Calculated properties

According to RPBE//rev-vdW-DF2, the reaction HCOOH* → HCO* + OH* on Ru(0001) precovered with 1.3 cod per nm² (1.59 nm² cell, cod: 1,5-cyclooctadiene) (remark: not checked against measurements) has a reaction energy (each species adsorbed separately) of -0.08 eV.